r²SCAN + Boltzmann transport with a constant mean free path gives weberite-type Ag$_2$Te$_2$O$_7$ (r2SCAN structure, axes a < c < b) (remark: not checked against measurements; its Fermi surface is small, so slight doping could change this greatly; it has a gap, or nearly one, in some functional, so may be no metal) a three-axis-averaged transverse orbital Δρ/ρ(0) at Bℓ = 100 T nm (ℓ the mean free path) of 1.9 %, a three-axis-averaged transverse orbital Δρ/ρ(0) at Bℓ = 1000 T nm (ℓ the mean free path) of 72 %, a longitudinal orbital magnetoresistance Δρ/ρ at Bℓ = 100 T nm, averaged over three axes of 0.52 % and a longitudinal orbital magnetoresistance Δρ/ρ at Bℓ = 1000 T nm, averaged over three axes of 4.2 %.

HSE06 + Boltzmann transport with a constant mean free path predicts that tetragonal YCuP$_2$ (P4/nmm, tetragonal) (r2SCAN structure) (remark: not checked against measurements) has a three-axis-averaged transverse orbital Δρ/ρ(0) at Bℓ = 100 T nm (ℓ the mean free path) of 0.77 %, a three-axis-averaged transverse orbital Δρ/ρ(0) at Bℓ = 1000 T nm (ℓ the mean free path) of 41 %, a longitudinal orbital magnetoresistance Δρ/ρ at Bℓ = 100 T nm, averaged over three axes of 0.14 % and a longitudinal orbital magnetoresistance Δρ/ρ at Bℓ = 1000 T nm, averaged over three axes of 1.8 %.

PBEsol + Boltzmann transport with a constant mean free path gives orthorhombic CaMgPb (Pnma, orthorhombic) (r2SCAN structure, axes b < a < c) (remark: not checked against measurements; its Fermi surface is small, so slight doping could change this greatly) a three-axis-averaged transverse orbital Δρ/ρ(0) at Bℓ = 100 T nm (ℓ the mean free path) of 3.5 %, a three-axis-averaged transverse orbital Δρ/ρ(0) at Bℓ = 1000 T nm (ℓ the mean free path) of 130 %, a longitudinal orbital magnetoresistance Δρ/ρ at Bℓ = 100 T nm, averaged over three axes of 0.72 % and a longitudinal orbital magnetoresistance Δρ/ρ at Bℓ = 1000 T nm, averaged over three axes of 13 %.

LAK + Boltzmann transport with a constant mean free path predicts that cubic LuRu (Pm-3m, cubic) (r2SCAN structure) (remark: not checked against measurements) has a three-axis-averaged transverse orbital Δρ/ρ(0) at Bℓ = 100 T nm (ℓ the mean free path) of 1.0 %, a three-axis-averaged transverse orbital Δρ/ρ(0) at Bℓ = 1000 T nm (ℓ the mean free path) of 21 %, a longitudinal orbital magnetoresistance Δρ/ρ at Bℓ = 100 T nm, averaged over three axes of 0.46 % and a longitudinal orbital magnetoresistance Δρ/ρ at Bℓ = 1000 T nm, averaged over three axes of 8.8 %.